Calculated properties

rhombohedral MgCaSe2 in R-3m, rhombohedral was studied in r²SCAN+rVV10, where its formation energy from the elements equals -1.89 eV atom⁻¹.
Within r²SCAN, tetragonal Cs2H in P4_2/mnm, tetragonal is found to have a shear modulus of 3 GPa and a Young's modulus of elasticity of 7 GPa.
tetragonal Al5MnTaSi in P4/mmm, tetragonal was studied in r²SCAN, where its bulk elastic modulus equals 123 GPa.
Within r²SCAN+D4, monoclinic Y6Tb4Te15 in C2/m, monoclinic is found to have a bulk elastic modulus of 27 GPa.
Within r²SCAN, HoY3Ti4O14 in C2/c is found to have a bulk elastic modulus of 203 GPa.
The (001) surface of InSn2Bi in Pmmn was studied in r²SCAN+rVV10, where its surface energy per unit area equals 0.52 J m⁻².
Within HSE06, triclinic AlCsAs2SeS4 in P1, triclinic is found to have a calculated smallest direct gap of 3.04 eV and a calculated Eg^SOC of 2.69 eV.
NaBiS2 in P2/c was studied in r²SCAN+rVV10, where its formation energy from the elements equals -0.88 eV atom⁻¹.
Ba3CrO5 in I4/mcm (face: (0 0 1)) was studied in r²SCAN, with faces that a learned potential relaxed and DFT didn't, where its formation energy of a 5 nm nanoparticle from MLIP-relaxed slabs (no DFT relaxation) equals -2.669 eV atom⁻¹.
Within HSEsol, Cu2BeSiTe4 in I-4 is found to have a calculated band-gap energy of 1.44 eV.
KCuU2V2O12 in Pc was studied in r²SCAN, where its mass density equals 5.02 g cm⁻³, its energy above the convex hull of competing phases equals 27 meV/atom and its cohesive energy of the solid equals 5.98 eV atom⁻¹.
A (0 1 0)-oriented surface of monoclinic Cu11NiGe4 in P2_1/m, monoclinic (no spin) was studied in r²SCAN, where its E_vac − EF equals 4.84 eV.